Calculated properties

cubic AlP (F-43m), 90° Shockley partial dislocation, Burgers vector 1/6⟨112⟩, line along ⟨110⟩, glide plane (111), core structure: glide set, with the double-period reconstruction, dipole array with cores 19 Å apart
functional: HSE06 on r2SCAN geometries
remark: not checked against measurements
average line energy of the Al- and P-terminated dislocation cores, sum of core, elastic strain and fault terms: 0.674 eV/Å

the reaction Ir(cod)* → Ir(cyclo[CCH2CH2CHCHCH2CH2CH])* + H* on Ir(111), cod: 1,5-cyclooctadiene
functional: RPBE//rev-vdW-DF2
remark: this method puts whole depositions too far uphill
energy change of the surface reaction, each species adsorbed on its own: 0.31 eV

one Sn atom on free-standing monolayer 1H-MoSe2 with one Se vacancy in the upper face
functional: rev-vdW-DF2 on r2SCAN+rVV10 geometries
remark: the same calculation in r2SCAN+rVV10 missed its lab check
binding energy at the most stable site, relative to the free atom (positive = bound): 3.40 eV
ETS − E_free atom for penetration through the sheet: 2.27 eV
energy relative to an adatom on the pristine sheet at its deepest site: -2.29 eV
relative energy of the pass-through transition state (zero: adatom on pristine sheet): 3.38 eV

gas-phase ion-pair formation e⁻ + AlCl2(OMe) → AlCl(OMe)⁺ + Cl⁻ + e⁻
functional: r2SCAN-D4//ωB97X-D3(BJ)
remark: not checked against measurements
thermochemical threshold Eth(0 K): 8.83 eV

gaseous InCpCl2, name: dichloro(cyclopentadienyl)indium
functional: binary-encounter-Bethe (BEB) theory on Hartree-Fock orbitals with an ωB97M-V threshold
remark: not checked against measurements
total ionization cross section at an incident electron energy of 70 eV: 20.0 Å²
total ionization cross section at an incident electron energy of 100 eV: 19.4 Å²
total ionization cross section at an incident electron energy of 200 eV: 15.5 Å²
total ionization cross section at an incident electron energy of 500 eV: 9.22 Å²
total ionization cross section at an incident electron energy of 1000 eV: 5.63 Å²

Al3Sc (Pm-3m), free-standing 1.89 nm thick (111) film, 8 atomic layers, with 3.5 O atoms/nm² adsorbed in an ordered layer on the top face, 300 K, current along [1-21]
functional: PBEsol on rescaled r2SCAN geometries
remark: not checked against measurements
Sharvin conductance per width GSh/W at a Fermi-level offset of -0.2 eV: 9.68 G₀/nm
Sharvin conductance per width GSh/W at a Fermi-level offset of -0.1 eV: 8.79 G₀/nm
Sharvin conductance per width GSh/W at a Fermi-level offset of +0.1 eV: 8.24 G₀/nm
Sharvin conductance per width GSh/W at a Fermi-level offset of +0.2 eV: 9.28 G₀/nm

amorphous SiO2 with 4.1 OH per nm², etch step (*O)3Si(OH) + SF4(g) → (*O)3SiF + SF3(OH)(g) (SF4 replacing OH), at a site where one Si atom starts bonded to O at 1.59, O at 1.61, O at 1.64, O at 1.65 Å, 1.45 nm² cell
functional: ωB97M-V//r2SCAN+rVV10 with a CCSD(T) cluster correction
remark: r2SCAN+rVV10 missed its lab check on barriers; one patch of a glass that a learned potential made; one site of one small amorphous model; the surface is metastable, as it has a lower form
energy barrier from the adsorbed state: 1.26 eV
transition state energy with respect to the separated reactants: 0.82 eV
transition-state energy relative to the adsorbed products: 1.47 eV

reaction SiCH3* + H* → CH4* + Si* on Si-terminated TiSi(210) (axes b < c < a)
functional: RPBE//rev-vdW-DF2
remark: not checked against measurements
energy change of the surface reaction, each species adsorbed on its own: -0.38 eV

Si vacancy close to the SiO2/4H-SiC interface, SiO2 covering both polar faces of the 4H-SiC, 3.8 Å deep in 4H-SiC from interface 2, SiO2 on the (000-1) C face, 4-fold C-coordinated site
functional: TASK
remark: one site in one model; the defect moves or rebonds away from this site; the same calculation in HSE06 missed its lab check
Et − Ev (+2/+1), 4H-SiC: 0.96 eV
Et − Ev (+1/0), 4H-SiC: 1.83 eV
Et − Ev (0/-1), 4H-SiC: 1.08 eV

the aqueous cleavage of the Si-Cl bond of SiCl2(OH)-Cl by acid hydrolysis with H3O⁺, 3 further explicit waters, etchant at 1 mol/L, associative path
functional: DLPNO-CCSD(T)/CBS//B3LYP-D4 plus ωB97M-V/SMD solvation
remark: this method missed its lab check; probably too high, as the hydronium must stay beside the bond
free energy of the pre-reaction complex with respect to the isolated reactants at 25 °C: 37.0 kJ/mol
activation free energy from the separated reactants to the first transition state (Si–O bond formation) at 25 °C: 78.6 kJ/mol
Gibbs free energy at 25 °C of adduct intermediate Int1 referenced to the infinitely separated reactants: 72.4 kJ/mol
ΔG of the second intermediate vs. separated reactants (adduct, 25 °C): 70.1 kJ/mol
G_rel of the 3rd TS (Si-Cl bond-breaking step, T = 25 °C, zero at isolated reactants): 76.1 kJ/mol
relative free energy of the product complex (PC) at 25 °C, with the sum of the isolated reactants set to zero: 34.0 kJ/mol

interstitial N in the subsurface of Al/Ni-terminated NiAl(110), 1.4 N atoms/nm², lowest-energy site 2.15–4.3 Å below the surface
functional: rev-vdW-DF2
remark: this method missed its lab check on pure metals
ΔE_abs for NH3(g) → N(abs) + 3/2 H2(g) (negative if exothermic): 1.94 eV
energy with respect to surface-adsorbed N: 1.48 eV

freestanding (111)-oriented HfO2 thin film 3 cation layers thick, cut from the ferroelectric orthorhombic Pca2_1 phase, c as the polar axis, 1×2 slab, 1 O²⁻ removed from the negative side and placed on the positive side in each 90 Å² cell
functional: LDA on r2SCAN+rVV10 geometries
remark: not checked against measurements
surface formation energy (mean of both faces): 1.60 J/m2
energy with respect to the bulk monoclinic (P21/c) phase: 794.5 meV per cation
parent-crystal ΔE vs. bulk monoclinic (P21/c): 48.6 meV per cation
energy change ΔE on adding charges to the faces of the bare film, per pair (negative if exothermic): 0.092 eV
vacuum level difference between the polar faces (positive minus negative): 0.19 eV

LuSi with an amorphous structure, quenched from the melt
functional: PBEsol
remark: a learned potential made the glass
electronic DOS N(εF) per atom: 0.54 states/(eV atom)
energy above the Cmcm crystal: 0.272 eV/atom

hexagonal Ru (P6_3/mmc), freestanding 0.7 nm thick membrane with (10-10) surface orientation, made, 6-atomic-layer film at 300 K, current flow parallel to [1-210], two Ru-terminated surfaces with a first interlayer distance of 0.78 Å as cleaved, 8.7 O adatoms per nm² in an ordered array on the upper one
functional: RPBE on rescaled r2SCAN geometries
remark: not checked against measurements; functionals differ widely on its moments
G_ball/W: 12.5 G₀/nm
ballistic Landauer conductance per cross-sectional area G/A: 1.36 ×10¹⁵ S/m²
conductance per unit cross section relative to bulk in the ballistic limit: 0.951
CRTA conductivity divided by the bulk value at identical τ: 0.602
ratio of majority-spin to total ballistic conductance: 50 %
ballistic conductance normalized to the clean-film value in the same crystallographic direction: 0.783

aqueous cleavage of the Si-O bond of Si(CH2Cl)(OH)2-OSiH3 (a cluster model of a low-k film or a silane's monolayer) by water, associative reaction in pure water with 3 more waters included explicitly
functional: ωB97M-V/C-PCM//B3LYP-D4
remark: this method missed its lab check; in ωB97M-V/SMD it lies below a neighboring minimum, so is no barrier from that side
G(TS1) − ΣG(isolated reactants) at 25 °C (Si–O bond formation and 2 H transfers): 94.0 kJ/mol
Gibbs free energy of the second transition state (H transfer) relative to the separated reactants at 25 °C: 83.7 kJ/mol
G_rel of the 3rd TS (Si-O bond-breaking step, T = 25 °C, zero at isolated reactants): 78.0 kJ/mol

tetragonal Ta4N3 (I4/mmm), Mo substitutional on Ta, chemically ordered alloy, lowest inequivalent site, X-rich limits defined by the pure elements or by vacancies becoming spontaneous, ignoring other phases
functional: PBEsol on r2SCAN geometries
remark: not checked against measurements
heat of solution of bulk molybdenum at the Ta-rich limit: 0.73 eV
heat of solution of bulk molybdenum at the N-rich limit: -0.28 eV